Mn3Al9Si (space group P63/mmc), neutral Si vacancy, Si-rich
functional: r2SCAN
unrelaxed E_form: 2.29 eV

ordered Hf0.75Zr0.25O2 (space group I-42m), neutral V(Zr) defect, zirconium-rich environment
functional: r2SCAN
remark: Another defect let the crystal relax to a form that is 22 meV per atom lower, so the crystal is unstable at 0 K, and these numbers are for the undistorted form
unrelaxed E_form: 18.20 eV
net moment change: 2 μB

L1₁-ordered PtCu, neutral V(Pt) defect, platinum-rich environment
functional: r2SCAN
unrelaxed E_form: 1.97 eV

ScRu2 (space group P63/mmc), neutral Sc vacancy, Sc-rich
functional: r2SCAN
unrelaxed E_form: 4.48 eV

O4 Sn1 Ti1 (space group Cmmm), neutral V(Sn) defect, tin-rich environment
functional: r2SCAN
unrelaxed E_form: 13.04 eV
net moment change: 2 μB

CsCl-type NiAl, neutral V(Al) defect, aluminum-rich environment
functional: r2SCAN
unrelaxed E_form: 2.82 eV

Bi3 O2 Sr6 (space group I4/mmm), neutral V(Sr) defect, Wyckoff 4e, x = 0, y = 0, z = 0.31, strontium-rich growth conditions
functional: r2SCAN+rVV10
unrelaxed E_form: 5.69 eV

Cl4 Cu1 Ga1 (space group P-42c), neutral V(Ga) defect, gallium-rich environment
functional: r2SCAN
unrelaxed E_form: 5.74 eV

Mg1 Pt1 Sm1 (space group P-62m), neutral V(Sm) defect, samarium-rich environment
functional: r2SCAN
unrelaxed E_form: 3.20 eV

C15b Laves phase MgCu4Sn, neutral V(Sn) defect, tin-rich environment
functional: r2SCAN
unrelaxed E_form: 2.60 eV

Mg2 Ni9 Y1 (space group R-3m), neutral V(Mg) defect, magnesium-rich environment
functional: r2SCAN
unrelaxed E_form: 2.69 eV

Mo1 O8 V2 (space group Cmm2), neutral Va(O) defect, Wyckoff 4e, x = 0, y = 0.19, z = 0.61, oxygen-rich growth conditions
functional: r2SCAN+rVV10
remark: Another defect let the crystal relax to a form that is 2 meV per atom lower, so the crystal is unstable at 0 K, and these numbers are for the undistorted form
unrelaxed E_form: 3.48 eV